monoclinic HfO2 (space group P21/c), S on O's site next to Sc on Hf's site, charge +3, at a 3-fold site of O, C1 symmetry, atom: the defect's S, with 2 O, 1 Sc and 4 Hf as neighbours by DFT (r2SCAN) -> maximum eigenvalue of the atom's 3×3 on-site Hessian block (all other atoms frozen) 27.8 eV/Å², second-largest eigenvalue of the single-atom Hessian (all other atoms frozen) 24.4 eV/Å², on-site force constant along the softest direction (all other atoms fixed) 16.0 eV/Å²
gas-phase ion-pair dissociation e⁻ + OsO3F2 → OsO3F⁺ + F⁻ + e⁻ by CCSD(T)//ωB97X-D3(BJ) (remark: not checked against measurements; some of this molecule's thresholds have a large triples correction) -> 0 K thermochemical threshold energy 9.21 eV